At the r2SCAN+rVV10 level, Cs₂PtVS₄ (Fddd) shows a magnitude of e²qQ/h at the V site of 3.87 MHz, a highest nuclear quadrupole resonance frequency of vanadium of 0.799 MHz, an EFG Vzz (S) of 9.03 ×10²¹ V/m², an electric field gradient asymmetry η at the sulfur nucleus of 0.47, a magnitude of e²qQ/h at the S site of 15.2 MHz and a highest nuclear quadrupole resonance frequency of sulfur of 7.85 MHz.
According to DFT-r2SCAN, Ni₃Pt₄B₂ (C2/m) has a spectral width of the indefinite-permittivity range of 0.00 eV and an interband ε2 averaged over 800–2500 nm of 54.
According to r2SCAN+U, NaCdPuCl₆ (P3̄1c) has a formation enthalpy of -1.99 eV atom⁻¹.
According to DFT-r2SCAN, Ta₂MoMn (Fm3̄m) has an absorptive part of the interband relative permittivity at 3 eV of 27 and an absorptive part of the interband relative permittivity at 5 eV of 14.
At the GW (G0W0 from r2SCAN) level, IrSiTe (P21/c) shows a calculated band gap of 1.45 eV.
At the DFT-r2SCAN level, CeGdCu2O2Se2 (P4mm) shows a n(Gd 4f) per atom summed over filled states of 7.1, a barycentre of the filled part of the Gd 4f band referenced to the valence band edge Ev of -5.80 eV, a n(Cu 3d) per atom summed over filled states of 9.8, a barycentre of the filled part of the Cu 3d band referenced to the valence band edge Ev of -3.13 eV, a n(O 2p) per atom summed over filled states of 4.7 and a barycentre of the filled part of the O 2p band referenced to the valence band edge Ev of -4.97 eV.
At the r2SCAN+U+rVV10 level, RbWCl₆ (C2/c) shows a formation enthalpy of -1.35 eV atom⁻¹.
At the r2SCAN+SOC level, K₂AuBi (Cmcm) shows an Eg (r2SCAN+SOC) of 1.10 eV.
At the r2SCAN+rVV10 level, La₄SI₅ (C2/m) shows a first-neighbor distance r(La–S) of 2.78 angstrom and a first-neighbor distance r(La–I) of 3.22 angstrom.
According to r2SCAN+U, Cu₃ZnFe₄O₁₂ (Im3̄) has a Cu local moment of 0.08 μB.
At the r2SCAN+rVV10 level, Th3BSe2 (C2/m) shows an absorption cross section per unit volume of a small sphere in water from 400 to 700 nm of 20 μm²/μm³ and an absorption cross section per unit volume of a small sphere in water from 700 to 1350 nm of 12 μm²/μm³.
According to DFT-r2SCAN, PrGeBO₅ (P3₁) has a hole effective mass along the c axis of 1.1 m0.
At the r2SCAN+U level, Na₃Ni₃AsO₈ (P1̄) shows an average net Bader charge per Na atom of 0.87 e, an average net Bader charge per Ni atom of 1.39 e, an average net Bader charge per As atom of 2.77 e and an average net Bader charge per O atom of -1.20 e.
At the r2SCAN+rVV10 level, Pb₄(CO₃)Cl₆·H₂O (P2₁/m) shows an EFG Vzz (H) of 3.70 ×10²¹ V/m², an electric field gradient asymmetry η at the hydrogen nucleus of 0.10, a magnitude of e²qQ/h at the H site of 0.256 MHz, a highest nuclear quadrupole resonance frequency of hydrogen of 0.198 MHz, an EFG Vzz (C) of 2.87 ×10²¹ V/m² and an electric field gradient asymmetry η at the carbon nucleus of 0.06.
According to DFT-HSE06, Li₂PuCl₈ (C2/m) has a calculated smallest direct band-gap energy Eg,dir of 2.57 eV.
According to DFT-r2SCAN, CaBi2PtO6 (R3) has a n(Bi 6s) per atom summed over filled states of 1.8, a barycentre of the filled part of the Bi 6s band referenced to the valence band edge Ev of -9.29 eV, a n(Bi 6p) per atom summed over filled states of 1.4, a barycentre of the filled part of the Bi 6p band referenced to the valence band edge Ev of -4.02 eV, a n(Pt 5d) per atom summed over filled states of 7.6 and a barycentre of the filled part of the Pt 5d band referenced to the valence band edge Ev of -3.81 eV.
According to DFT-r2SCAN, BaAu2Zn (R-3m) has an orbital-resolved DOS at EF for Ba 5d (eV⁻¹ per Ba atom) of 0.58, an orbital-resolved DOS at EF for Au 5d (eV⁻¹ per Au atom) of 0.048 and an orbital-resolved DOS at EF for Zn 3d (eV⁻¹ per Zn atom) of 0.005.
According to DFT-HSE06, TlGaSiO₄ (P31c) has a calculated smallest direct band-gap energy Eg,dir of 5.37 eV, a bandgap calculated with spin–orbit coupling (SOC) of 5.10 eV and a calculated minimum direct band gap with spin-orbit coupling of 5.17 eV.
According to DFT-r2SCAN, KNbTeO₆ (Ima2) has a formation enthalpy of -2.04 eV atom⁻¹.
At the r2SCAN+U level, NaLi₂PuCl₈ (P1̄) shows an EFG Vzz (Na) of -1.53 ×10²¹ V/m², an electric field gradient asymmetry η at the sodium nucleus of 0.23, a magnitude of e²qQ/h at the Na site of 3.84 MHz, a highest nuclear quadrupole resonance frequency of sodium of 1.93 MHz, an EFG Vzz (Li) of 0.125 ×10²¹ V/m² and an electric field gradient asymmetry η at the lithium nucleus of 0.89.
At the DFT-r2SCAN level, CuAlSiSe₄ (I4̄) shows a C11 of 69.1 GPa, a C12 of 23.0 GPa, a C13 of 40.3 GPa, a C33 of 72.1 GPa, a C44 of 40.6 GPa and a C66 of 29.7 GPa.
According to r2SCAN+rVV10, C₂₆H₃₄N₄O₆S₂ (P1̄) has a conduction-band effective mass 19° off the ac-plane normal of 5.5 m0, an effective mass mn* for electrons 23° away from [11̄1] of 16 m0 and an effective mass mn* for electrons 15° away from [101̄] of 22 m0.
At the DFT-r2SCAN level, Ti₄Pt₂In₅ (P2/m) shows a n(In 5p) per atom summed over filled states of 2.3 and an In 5p-band center vs. EF (occupied states) of -3.38 eV.
According to DFT-r2SCAN, LaRh₂SnAs (P4/nmm) has a resistivity–mean free path product along the worst axis of 32.4 ×10⁻¹⁶ Ω m².